Simulation summary

We ran DFT (r2SCAN) on rhombohedral RhAg2NaF6 (R-3, No. 148) and found that its electron density of states mass is 0.56 m_e, its effective density of conduction states at 300 K is 1e+19 per cm³, its distance to the next conduction band is 0.65 eV, its hole mass is 11 m_e, its hole density of states mass is 20 m_e and its effective density of valence states at 300 K is 2.2e+21 per cm³.

When monoclinic SnZnSbP (Cc, No. 9) is calculated with r2SCAN+rVV10, the field gradient Vzz (Sb) is -27.6 ×10²¹ V/m², the field gradient's asymmetry (Sb) is 0.54, the quadrupole coupling size (Sb) is 363 MHz, the highest NQR line (Sb) is 104 MHz, the field gradient Vzz (P) is -6.13 ×10²¹ V/m² and the field gradient's asymmetry (P) is 0.78.

When orthorhombic MnLuRbTe3 (Cmcm, No. 63) is calculated with r2SCAN+rVV10, the nearest neighbours (Mn–Te) is 2.68 Å, the nearest neighbours (Lu–Te) is 3.04 Å and the nearest neighbours (Rb–Te) is 3.65 Å.

When hexagonal RbCdCO3F (P-6m2, No. 187) is calculated with DFT (r2SCAN), the mean Bader charge (Rb) is 0.89 e, the mean Bader charge (Cd) is 1.44 e, the mean Bader charge (C) is 2.35 e, the mean Bader charge (O) is -1.29 e and the mean Bader charge (F) is -0.80 e.

When cubic AlAgYCa (F-43m, No. 216) is calculated with DFT (r2SCAN), the permittivity at 633 nm (ε1) is -1.4 and the permittivity at 633 nm (ε2) is 11.

When monoclinic SnH5C2PO3 (Cc, No. 9) is calculated with r2SCAN+rVV10 shifted to the HSE06 gap, the refractive index at long wavelengths is 1.74, the electronic permittivity is 3.02, the refractive index at 589 nm is 1.77, the birefringence at long wavelengths is 0.019, the birefringence at 589 nm is 0.022 and the Abbe number is 34.

When orthorhombic Rh2Mg5Ca (Immm, No. 71) is calculated with DFT (r2SCAN), the absorption of a small sphere in water (400 to 700 nm) is 25 μm²/μm³ and the absorption of a small sphere in water (700 to 1350 nm) is 4.5 μm²/μm³.

When triclinic C12H19BO3 (P-1, No. 2) is calculated with r2SCAN+rVV10, the electron effective mass is 4.00 electron masses.

When rhombohedral Pb2TlCsBr6 (R3, No. 146) is calculated with r2SCAN+rVV10 shifted to the HSE06 gap, the refractive index at 589 nm (across c) is 2.25 and the refractive index at 589 nm (along c) is 2.20.

When monoclinic Ni4TiZrHfAs4 (Pm, No. 6) is calculated with DFT (r2SCAN), the quadrupole coupling size (Zr) is 25.5 MHz, the highest NQR line (Zr) is 6.77 MHz, the field gradient Vzz (Ti) is -1.92 ×10²¹ V/m², the field gradient's asymmetry (Ti) is 0.86, the quadrupole coupling size (Ti) is 11.4 MHz and the highest NQR line (Ti) is 2.26 MHz.

We ran r2SCAN+U shifted to the HSE06 gap on monoclinic CrMn3Li3O8 (C2/m, No. 12) and found that its calculated onset above band gap is 0.47 eV, its onset of direct absorption at 10 per μm is 2.63 eV, its direct absorption at 589 nm is 0.30 per μm and its efficiency of an ideal solar cell 0.5 μm thick by direct absorption is 13.9 %.

We ran DFT (r2SCAN) on monoclinic Ru5MnNb4 (C2/m, No. 12) and found that its plasma frequency is 3.28 eV, its rms Fermi velocity is 3.02 ×10⁵ m/s, its resistivity times mean free path is 15.1 ×10⁻¹⁶ Ω m², its lowest plasma frequency is 2.95 eV, its highest plasma frequency is 3.77 eV and its resistivity times mean free path along best axis is 11.7 ×10⁻¹⁶ Ω m².

We ran r2SCAN+rVV10 on monoclinic NpPbNa2Cl8 (P2/m, No. 10) and found that its formation energy is -1.9 eV per atom.

We ran DFT (r2SCAN) on orthorhombic InLaSr (Pnma, No. 62) and found that its electrons per atom (filled shells, La 5d) is 2.4, its band centre from the Fermi level (filled shells, La 5d) is -1.30 eV, its electrons per atom (filled shells, La 4f) is 0.1, its band centre from the Fermi level (filled shells, La 4f) is -0.78 eV, its electrons per atom (filled shells, In 5s) is 1.3 and its band centre from the Fermi level (filled shells, In 5s) is -5.14 eV.

We ran r2SCAN+rVV10 on orthorhombic Ce2CsSe6 (Immm, No. 71) and found that its plasma frequency is 0.58 eV, its rms Fermi velocity is 0.83 ×10⁵ m/s, its resistivity times mean free path is 129 ×10⁻¹⁶ Ω m², its lowest plasma frequency is 0.00 eV, its highest plasma frequency is 1.00 eV and its resistivity times mean free path along best axis is 43.1 ×10⁻¹⁶ Ω m².

When triclinic CuC10N2H8Cl4 (P-1, No. 2) is calculated with r2SCAN+rVV10, the electrons per atom (filled shells, N 2p) is 3.6, the band centre from the valence band top (filled shells, N 2p) is -5.42 eV, the electrons per atom (filled shells, H 1s) is 0.7, the band centre from the valence band top (filled shells, H 1s) is -6.58 eV, the electrons per atom (filled shells, Cu 3d) is 9.3 and the band centre from the valence band top (filled shells, Cu 3d) is -2.09 eV.

We ran DFT (r2SCAN) on SrSc4Cu5 (P4/mmm) and found that its plasma frequency is 4.30 eV, its rms Fermi velocity is 4.35 ×10⁵ m/s, its resistivity times mean free path is 12.2 ×10⁻¹⁶ Ω m², its lowest plasma frequency is 2.70 eV, its highest plasma frequency is 4.90 eV and its resistivity times mean free path along best axis is 9.66 ×10⁻¹⁶ Ω m².

We ran DFT (r2SCAN) on TaMnGaC (P63mc) and found that its volume is 13 Å³ per atom.

We ran r2SCAN+rVV10 on triclinic C15H10ClNO2 (P-1, No. 2) and found that its shear modulus is 4.5 GPa, its Young's modulus is 12.1 GPa, its Poisson ratio is 0.35, its density is 1.52 g/cm³, its hydrostatic bulk modulus is 13.4 GPa and its universal anisotropy index is 2.9.

When Au2SbF8 (C2/m) is calculated with r2SCAN+rVV10, the elastic constant (C46) is 0.8 GPa.

We ran r2SCAN+rVV10 on monoclinic AcGaCs2I6 (C2/m, No. 12) and found that its formation energy is -1.5 eV per atom.

When orthorhombic Co2YSiC (Cmcm, No. 63) is calculated with DFT (r2SCAN), the resistivity times mean free path along worst axis is 27.7 ×10⁻¹⁶ Ω m².

We ran hybrid DFT (HSE06) on monoclinic NaCs2BP2 (C2/m, No. 12) and found that its calculated least direct gap is 2.63 eV and its calculated band gap with spin-orbit coupling is 2.43 eV.

When tetragonal Rh2NiFe (I-4m2, No. 119) is calculated with DFT (r2SCAN), the field gradient Vzz (Fe) is -0.70 ×10²¹ V/m², the field gradient's asymmetry (Fe) is 0.00, the field gradient Vzz (Ni) is 1.77 ×10²¹ V/m², the field gradient's asymmetry (Ni) is 0.00, the quadrupole coupling size (Ni) is 6.93 MHz and the highest NQR line (Ni) is 3.47 MHz.

When tetragonal IrRhYSi2 (I-4m2, No. 119) is calculated with DFT (r2SCAN), the formation energy is -1.2 eV per atom.

When hexagonal MoCrSe4 (P-6m2, No. 187) is calculated with r2SCAN+rVV10, the nearest neighbours (Cr–Se) is 2.47 Å and the nearest neighbours (Mo–Se) is 2.53 Å.

When B1 yttrium monophosphide is calculated with DFT (r2SCAN), the states at the Fermi level is 0.073 per eV per atom.

We ran DFT (r2SCAN) on cubic Ir3La4 (I-43d, No. 220) and found that its shear modulus is 19.5 GPa, its Young's modulus is 53.8 GPa, its Poisson ratio is 0.38, its density is 10.4 g/cm³, its hydrostatic bulk modulus is 72.9 GPa and its universal anisotropy index is 0.73.

We ran r2SCAN+U+rVV10 on cubic MoKCs2Cl6 (Fm-3m, No. 225) and found that its mean Bader basin volume (Cs) is 40.1 Å³, its mean Bader basin volume (K) is 18.6 Å³, its mean Bader basin volume (Mo) is 13.8 Å³ and its mean Bader basin volume (Cl) is 33.0 Å³.

When CaSi2 (P4332) is calculated with DFT (r2SCAN), the colour CIELAB (L*) is 77, the colour CIELAB (a*) is 0.00, the colour CIELAB (b*) is 2 and the colour CIELAB (C*) is 2.

When AlWO4 (C2/m) is calculated with r2SCAN+U, the bulk over shear modulus is 1.73, the longitudinal sound speed is 7.82 km/s, the transverse sound speed is 4.47 km/s, the mean sound speed is 4.97 km/s, the Debye temperature is 688 K and the minimum lattice thermal conductivity is 2.0 W/(m K).

When rhombohedral SmRbTe2 (R-3m, No. 166) is calculated with r2SCAN+rVV10, the bulk modulus is 31 GPa.